Relaxed structures from a DFT study of Ge on Si's site at the perfect 60° dislocation in Si (Fd-3m)

They can include metastable forms and reference structures, such as a clean host or a free molecule. Learned potentials proposed many of the starting structures, and made any amorphous part.

The defect in the dipole's cell (GeSi575, charge -2), relaxed in r2SCAN:
576
Lattice="18.2425 -18.9558 -1.0481 21.6862 18.9558 0.6063 0 0 15.3992" pbc="T T T"
Si 23.828 -0.398 -0.181
Si 25.966 0.452 -0.188
Si 17.621 -2.763 -0.062
Si 19.844 -16.198 0.008
Si 22.12 -15.389 0.021
Si 20.052 -6.719 0.049
Si 22.263 -5.921 0.047
Si 15.471 -3.599 0.006
Si 22.104 -3.556 -0.033
Si 24.312 -2.736 -0.012
Si 15.512 -15.442 0.065
Si 15.657 -13.089 0.133
Si 22.289 -13.024 0.07
Si 17.861 -12.25 0.087
Si 24.557 -12.26 0.111
Si 17.899 -9.891 0.105
Si 24.602 -9.868 0.108
Si 20.109 -9.081 0.08
Si 13.496 -6.836 0.144
Si 26.846 -6.647 0.123
Si 15.638 -5.952 0.086
Si 29.1 -3.304 0.148
Si 11.283 -3.178 0.143
Si 13.545 -9.155 0.173
Si 26.854 -9.071 0.168
Si 29.095 -5.758 0.186
Si 11.344 -9.885 0.341
Si 10.876 -0.93 0.329
Si 31.542 -2.637 0.352
Si 32.249 -0.332 0.448
Si 9.116 -6.139 0.482
Si 38.802 -0.435 0.512
Si 34.525 0.387 0.516
Si 6.898 -6.776 0.604
Si 9.125 -3.852 0.588
Si 34.978 2.721 0.728
Si 4.959 -2.734 0.756
Si 30.812 3.839 0.894
Si 33.039 6.763 0.878
Si 5.414 -0.4 0.968
Si 7.689 0.319 1.036
Si 1.138 0.422 0.972
Si 30.821 6.126 1
Si 8.398 2.624 1.133
Si 28.593 9.872 1.141
Si 29.062 0.915 1.153
Si 28.655 3.164 1.338
Si 10.836 3.289 1.342
Si 10.842 5.743 1.297
Si 26.442 6.822 1.337
Si 13.085 9.052 1.316
Si 26.393 9.141 1.308
Si 24.28 13.076 1.349
Si 17.675 5.905 1.434
Si 24.299 5.939 1.396
Si 13.092 6.628 1.361
Si 19.886 6.704 1.432
Si 19.829 9.066 1.401
Si 15.337 9.852 1.375
Si 22.038 9.878 1.377
Si 15.384 12.244 1.372
Si 22.077 12.237 1.395
Si 17.651 13.01 1.413
Si 24.426 15.429 1.417
Si 15.62 2.72 1.496
Si 22.315 2.748 1.543
Si 17.829 3.541 1.516
Si 24.465 3.587 1.477
Si 17.824 15.374 1.464
Si 20.097 16.185 1.476
Si 13.967 -0.461 1.674
Si 20.54 -0.412 1.727
Si 16.108 0.383 1.663
Si 22.718 0.406 1.735
Si 27.195 -0.288 1.756
Si 18.781 -15.395 1.945
Si 18.752 -3.568 1.88
Si 25.548 -3.493 1.944
Si 14.366 -2.811 1.925
Si 20.937 -2.76 1.869
Si 16.552 -16.248 1.969
Si 18.95 -13.036 2.001
Si 21.184 -12.228 1.996
Si 21.23 -9.863 2.005
Si 16.802 -9.1 2.035
Si 23.466 -9.072 2.022
Si 16.738 -6.746 2.011
Si 23.425 -6.694 1.984
Si 18.922 -5.927 1.966
Si 25.659 -5.878 2.023
Si 12.351 -3.907 2.047
Si 27.79 -2.605 2.005
Si 14.594 -12.27 2.066
Si 14.618 -9.931 2.094
Si 27.977 -9.921 2.111
Si 30.229 -6.625 2.135
Si 12.428 -6.19 2.122
Si 32.513 -5.889 2.244
Si 10.237 -9.164 2.305
Si 32.639 -3.505 2.283
Si 34.979 -2.771 2.347
Si 31.187 0.705 2.268
Si 10.221 -6.862 2.366
Si 35.519 -0.447 2.437
Si 8.103 -2.944 2.549
Si 37.779 0.375 2.455
Si 5.848 -5.953 2.553
Si 5.912 -3.623 2.649
Si 33.982 3.602 2.67
Si 10.83 -0.898 2.775
Si 31.773 2.931 2.759
Si 34.072 5.935 2.773
Si 2.18 -0.392 2.898
Si 4.46 0.421 2.937
Si 8.551 -0.661 2.957
Si 4.962 2.752 2.994
Si 29.725 6.828 2.976
Si 29.697 9.133 3.036
Si 7.3 3.475 3.06
Si 7.427 5.864 3.093
Si 27.557 6.052 3.243
Si 9.711 6.602 3.197
Si 11.962 9.9 3.221
Si 25.302 9.943 3.227
Si 12.144 2.622 3.322
Si 14.283 5.869 3.307
Si 16.517 6.682 3.346
Si 23.191 6.73 3.32
Si 16.475 9.06 3.309
Si 23.13 9.084 3.295
Si 18.711 9.85 3.326
Si 18.759 12.217 3.336
Si 25.326 12.27 3.26
Si 20.993 13.026 3.331
Si 25.569 2.801 3.418
Si 14.392 3.487 3.385
Si 21.178 3.556 3.448
Si 27.658 3.726 3.371
Si 21.008 5.914 3.364
Si 21.167 15.385 3.39
Si 23.402 16.23 3.372
Si 12.679 0.301 3.501
Si 18.994 2.745 3.463
Si 17.218 -0.426 3.631
Si 19.383 0.398 3.623
Si 23.933 -0.387 3.682
Si 26.102 0.491 3.684
Si 22.111 -3.55 3.814
Si 17.628 -2.769 3.795
Si 24.327 -2.735 3.837
Si 19.846 -16.194 3.859
Si 15.495 -15.44 3.901
Si 22.117 -15.38 3.871
Si 22.288 -13.019 3.919
Si 17.859 -12.252 3.934
Si 20.109 -9.08 3.928
Si 20.053 -6.716 3.896
Si 15.637 -5.959 3.941
Si 22.266 -5.917 3.896
Si 15.481 -3.604 3.851
Si 11.205 -2.999 3.857
Si 15.651 -13.085 3.971
Si 24.555 -12.255 3.958
Si 17.898 -9.891 3.953
Si 24.602 -9.866 3.956
Si 26.854 -9.07 4.016
Si 13.508 -6.876 4.048
Si 26.844 -6.647 3.97
Si 29.092 -5.762 4.031
Si 29.088 -3.312 3.981
Si 13.548 -9.187 4.053
Si 11.341 -9.909 4.197
Si 31.509 -2.645 4.19
Si 32.079 -0.311 4.209
Si 9.125 -6.093 4.319
Si 34.423 0.398 4.324
Si 6.908 -6.749 4.445
Si 9.117 -3.793 4.413
Si 38.813 -0.442 4.366
Si 4.985 -2.735 4.622
Si 34.953 2.722 4.56
Si 33.029 6.736 4.736
Si 1.126 0.429 4.816
Si 30.821 3.779 4.769
Si 5.515 -0.411 4.859
Si 30.812 6.08 4.862
Si 7.86 0.297 4.974
Si 8.43 2.631 4.994
Si 28.596 9.896 4.985
Si 26.429 6.862 5.133
Si 26.389 9.173 5.129
Si 10.851 3.297 5.2
Si 10.847 5.747 5.151
Si 24.3 5.946 5.24
Si 13.095 6.631 5.211
Si 13.086 9.055 5.166
Si 15.337 9.85 5.226
Si 22.039 9.877 5.228
Si 15.384 12.24 5.224
Si 22.08 12.237 5.248
Si 24.287 13.072 5.211
Si 15.609 2.72 5.344
Si 28.732 2.984 5.324
Si 24.455 3.592 5.328
Si 17.672 5.901 5.285
Si 19.885 6.701 5.286
Si 19.829 9.065 5.253
Si 17.651 13.005 5.263
Si 17.822 15.367 5.312
Si 24.443 15.427 5.281
Si 20.093 16.181 5.323
Si 22.308 2.754 5.386
Si 17.826 3.534 5.367
Si 13.835 -0.505 5.497
Si 16.004 0.372 5.498
Si 22.717 0.411 5.549
Si 20.552 -0.413 5.557
Si 18.758 -3.571 5.732
Si 20.941 -2.76 5.717
Si 27.258 -0.315 5.68
Si 16.537 -16.243 5.811
Si 18.773 -15.398 5.793
Si 21.181 -12.231 5.847
Si 23.422 -6.698 5.835
Si 18.93 -5.929 5.817
Si 12.28 -3.74 5.811
Si 25.545 -3.503 5.795
Si 14.368 -2.814 5.763
Si 18.946 -13.04 5.851
Si 14.611 -12.284 5.922
Si 21.227 -9.865 5.856
Si 16.807 -9.098 5.886
Si 23.464 -9.077 5.873
Si 16.746 -6.743 5.861
Si 12.38 -6.065 5.938
Si 25.656 -5.886 5.875
Si 27.793 -2.637 5.855
Si 14.636 -9.956 5.954
Si 27.978 -9.916 5.961
Si 30.228 -6.618 5.984
Si 10.241 -9.146 6.145
Si 32.512 -5.878 6.09
Si 32.639 -3.489 6.124
Si 10.212 -6.841 6.205
Si 34.978 -2.766 6.189
Si 35.479 -0.434 6.246
Si 31.387 0.647 6.226
Si 37.759 0.379 6.284
Si 5.865 -5.948 6.408
Si 8.164 -2.945 6.423
Si 29.107 0.883 6.407
Si 5.956 -3.616 6.513
Si 34.025 3.61 6.534
Si 31.834 2.931 6.633
Si 34.089 5.939 6.629
Si 2.16 -0.388 6.727
Si 4.42 0.434 6.746
Si 4.962 2.758 6.835
Si 29.716 6.849 6.815
Si 8.751 -0.719 6.915
Si 7.301 3.49 6.9
Si 7.426 5.874 6.938
Si 29.7 9.151 6.876
Si 9.711 6.609 7.046
Si 27.587 3.893 7.134
Si 27.509 6.176 7.059
Si 23.136 9.085 7.146
Si 11.962 9.905 7.07
Si 25.319 9.918 7.087
Si 25.344 12.256 7.115
Si 12.146 2.59 7.181
Si 14.388 3.477 7.238
Si 14.279 5.861 7.158
Si 21.016 5.912 7.215
Si 16.513 6.677 7.196
Si 23.2 6.732 7.171
Si 16.473 9.056 7.159
Si 18.708 9.848 7.176
Si 18.755 12.213 7.185
Si 20.988 13.023 7.18
Si 21.159 15.381 7.236
Si 23.387 16.235 7.212
Si 18.998 2.744 7.313
Si 25.569 2.801 7.253
Si 21.183 3.552 7.302
Si 17.218 -0.421 7.446
Si 12.742 0.274 7.426
Si 23.827 -0.398 7.516
Si 19.396 0.397 7.453
Si 25.966 0.452 7.502
Si 17.622 -2.763 7.638
Si 19.845 -16.198 7.707
Si 22.12 -15.389 7.721
Si 20.051 -6.719 7.749
Si 22.263 -5.921 7.747
Si 15.471 -3.599 7.706
Si 22.105 -3.556 7.663
Si 24.312 -2.736 7.681
Si 15.511 -15.442 7.765
Si 15.657 -13.089 7.833
Si 22.289 -13.024 7.77
Si 17.861 -12.25 7.786
Si 24.557 -12.26 7.811
Si 17.899 -9.891 7.804
Si 24.602 -9.868 7.807
Si 20.109 -9.081 7.78
Si 13.496 -6.836 7.844
Si 26.847 -6.646 7.821
Si 15.638 -5.952 7.785
Si 29.1 -3.305 7.832
Si 11.283 -3.178 7.843
Si 13.545 -9.155 7.873
Si 26.855 -9.071 7.867
Si 29.097 -5.759 7.885
Si 11.344 -9.885 8.041
Si 10.876 -0.93 8.028
Si 31.541 -2.638 8.051
Si 32.249 -0.332 8.147
Si 9.116 -6.139 8.182
Si 38.803 -0.435 8.209
Si 34.524 0.386 8.215
Si 6.898 -6.776 8.304
Si 9.125 -3.852 8.288
Si 34.978 2.721 8.427
Si 4.96 -2.734 8.455
Si 30.813 3.839 8.593
Si 33.039 6.763 8.578
Si 5.414 -0.4 8.667
Si 7.689 0.319 8.735
Si 1.138 0.422 8.671
Si 30.821 6.126 8.699
Si 8.398 2.624 8.832
Si 28.593 9.872 8.841
Si 29.061 0.916 8.853
Si 28.656 3.164 9.038
Si 10.836 3.289 9.041
Si 10.842 5.742 8.995
Si 26.442 6.822 9.037
Si 13.086 9.051 9.012
Si 26.393 9.141 9.008
Si 24.28 13.076 9.048
Si 17.675 5.905 9.133
Si 24.3 5.938 9.096
Si 13.092 6.628 9.059
Si 19.886 6.704 9.132
Si 19.829 9.066 9.101
Si 15.337 9.852 9.073
Si 22.039 9.877 9.076
Si 15.384 12.244 9.07
Si 22.077 12.236 9.095
Si 17.651 13.01 9.111
Si 24.427 15.429 9.117
Si 15.62 2.72 9.196
Si 22.316 2.748 9.243
Si 17.829 3.54 9.216
Si 24.466 3.585 9.176
Si 17.825 15.374 9.159
Si 20.098 16.185 9.173
Si 13.968 -0.461 9.374
Si 20.541 -0.413 9.427
Si 27.187 -0.28 9.447
Si 16.108 0.383 9.363
Si 22.718 0.406 9.434
Si 18.781 -15.395 9.644
Si 18.754 -3.568 9.579
Si 25.541 -3.494 9.637
Si 14.367 -2.811 9.625
Si 20.939 -2.76 9.568
Si 16.553 -16.247 9.668
Si 18.95 -13.036 9.7
Si 21.184 -12.228 9.696
Si 21.23 -9.863 9.705
Si 16.802 -9.1 9.735
Si 23.466 -9.073 9.722
Si 16.738 -6.746 9.711
Si 23.426 -6.694 9.684
Si 18.922 -5.927 9.666
Si 25.66 -5.879 9.722
Si 12.351 -3.907 9.747
Si 27.77 -2.594 9.667
Si 14.594 -12.27 9.766
Si 14.618 -9.931 9.794
Si 27.977 -9.922 9.81
Si 30.231 -6.633 9.831
Si 12.429 -6.19 9.822
Si 32.515 -5.89 9.943
Si 10.238 -9.164 10.005
Si 32.65 -3.506 9.977
Si 34.986 -2.772 10.044
Si 31.187 0.705 9.967
Si 10.221 -6.862 10.066
Si 35.522 -0.447 10.135
Si 8.103 -2.944 10.248
Si 37.781 0.375 10.154
Si 5.848 -5.953 10.252
Si 5.912 -3.623 10.348
Si 33.982 3.602 10.369
Si 10.83 -0.898 10.475
Si 31.773 2.931 10.458
Si 34.072 5.935 10.473
Si 2.18 -0.392 10.597
Si 4.46 0.421 10.636
Si 8.551 -0.661 10.656
Si 4.961 2.752 10.693
Si 29.725 6.828 10.676
Si 29.697 9.133 10.736
Si 7.3 3.474 10.759
Si 7.427 5.863 10.792
Si 27.557 6.051 10.943
Si 9.711 6.601 10.897
Si 11.963 9.895 10.918
Si 25.302 9.942 10.927
Si 12.144 2.622 11.022
Si 14.283 5.87 11.006
Si 16.517 6.683 11.045
Si 23.191 6.729 11.019
Si 16.475 9.061 11.009
Si 23.13 9.084 10.995
Si 18.711 9.851 11.025
Si 18.758 12.217 11.034
Si 25.326 12.27 10.959
Si 20.993 13.026 11.03
Si 25.569 2.8 11.118
Si 14.392 3.487 11.085
Si 21.178 3.556 11.148
Si 27.658 3.725 11.071
Si 21.008 5.914 11.064
Si 21.167 15.385 11.089
Si 23.402 16.23 11.071
Si 12.679 0.301 11.2
Si 18.995 2.745 11.162
Si 17.219 -0.426 11.33
Si 19.384 0.398 11.323
Si 23.932 -0.387 11.382
Si 26.1 0.49 11.384
Si 22.111 -3.55 11.514
Si 17.63 -2.769 11.495
Si 24.327 -2.735 11.537
Si 19.845 -16.194 11.559
Si 15.498 -15.439 11.6
Si 22.116 -15.382 11.57
Si 22.287 -13.02 11.619
Si 17.86 -12.251 11.634
Si 20.11 -9.08 11.628
Si 20.054 -6.716 11.595
Si 15.637 -5.959 11.64
Si 22.267 -5.917 11.595
Si 15.482 -3.604 11.551
Si 11.205 -2.999 11.557
Si 15.652 -13.084 11.671
Si 24.554 -12.258 11.658
Si 17.899 -9.891 11.653
Si 24.6 -9.869 11.656
Si 26.851 -9.076 11.715
Si 13.508 -6.875 11.748
Si 26.842 -6.655 11.67
Si 29.093 -5.796 11.731
Ge 29.093 -3.303 11.678
Si 13.548 -9.187 11.752
Si 11.341 -9.909 11.896
Si 31.552 -2.635 11.891
Si 32.091 -0.302 11.909
Si 9.125 -6.093 12.019
Si 34.432 0.403 12.024
Si 6.908 -6.749 12.145
Si 9.117 -3.793 12.112
Si 38.813 -0.442 12.066
Si 4.985 -2.735 12.322
Si 34.956 2.725 12.26
Si 33.029 6.736 12.436
Si 1.126 0.429 12.516
Si 30.821 3.779 12.469
Si 5.515 -0.411 12.559
Si 30.813 6.08 12.562
Si 7.86 0.297 12.673
Si 8.43 2.631 12.693
Si 28.596 9.896 12.684
Si 26.429 6.862 12.832
Si 26.389 9.173 12.828
Si 10.851 3.297 12.9
Si 10.847 5.746 12.85
Si 24.3 5.945 12.94
Si 13.095 6.631 12.911
Si 13.086 9.054 12.866
Si 15.337 9.851 12.925
Si 22.039 9.877 12.927
Si 15.384 12.24 12.923
Si 22.079 12.238 12.947
Si 24.286 13.072 12.91
Si 15.609 2.72 13.043
Si 28.733 2.984 13.024
Si 24.455 3.591 13.03
Si 17.672 5.901 12.985
Si 19.885 6.701 12.985
Si 19.829 9.065 12.952
Si 17.651 13.004 12.962
Si 17.824 15.366 13.012
Si 24.443 15.427 12.981
Si 20.095 16.181 13.023
Si 22.308 2.754 13.086
Si 17.826 3.535 13.066
Si 13.835 -0.505 13.197
Si 16.004 0.372 13.198
Si 20.553 -0.413 13.257
Si 22.718 0.411 13.25
Si 18.759 -3.571 13.432
Si 20.942 -2.76 13.418
Si 27.253 -0.31 13.387
Si 16.537 -16.243 13.511
Si 18.773 -15.398 13.493
Si 21.181 -12.232 13.547
Si 23.422 -6.699 13.535
Si 18.93 -5.929 13.517
Si 12.28 -3.74 13.51
Si 25.538 -3.504 13.5
Si 14.369 -2.814 13.463
Si 18.945 -13.04 13.551
Si 14.611 -12.284 13.622
Si 21.227 -9.866 13.555
Si 16.807 -9.098 13.586
Si 23.463 -9.078 13.572
Si 16.746 -6.743 13.561
Si 12.38 -6.065 13.638
Si 25.656 -5.887 13.575
Si 27.774 -2.626 13.589
Si 14.636 -9.956 13.654
Si 27.978 -9.917 13.661
Si 30.23 -6.624 13.688
Si 10.241 -9.146 13.845
Si 32.513 -5.88 13.79
Si 32.648 -3.491 13.83
Si 10.212 -6.842 13.905
Si 34.984 -2.766 13.891
Si 35.481 -0.434 13.947
Si 31.388 0.647 13.926
Si 37.76 0.379 13.985
Si 5.865 -5.948 14.108
Si 8.164 -2.945 14.122
Si 29.108 0.883 14.105
Si 5.955 -3.615 14.213
Si 34.026 3.61 14.234
Si 31.834 2.931 14.333
Si 34.089 5.939 14.329
Si 2.16 -0.388 14.427
Si 4.42 0.434 14.446
Si 4.961 2.757 14.535
Si 29.716 6.848 14.515
Si 8.751 -0.719 14.615
Si 7.3 3.49 14.6
Si 7.426 5.874 14.638
Si 29.7 9.15 14.576
Si 9.711 6.609 14.746
Si 27.586 3.893 14.834
Si 27.509 6.176 14.759
Si 23.135 9.086 14.845
Si 11.963 9.901 14.773
Si 25.319 9.918 14.787
Si 25.344 12.256 14.815
Si 12.146 2.591 14.881
Si 14.388 3.477 14.938
Si 14.279 5.862 14.859
Si 21.016 5.912 14.914
Si 16.513 6.678 14.896
Si 23.2 6.732 14.87
Si 16.473 9.056 14.859
Si 18.708 9.848 14.876
Si 18.755 12.214 14.885
Si 20.988 13.023 14.88
Si 21.158 15.381 14.937
Si 23.386 16.235 14.913
Si 18.998 2.744 15.012
Si 25.569 2.8 14.957
Si 21.183 3.553 15.001
Si 17.218 -0.421 15.146
Si 12.742 0.275 15.126
Si 19.396 0.397 15.153
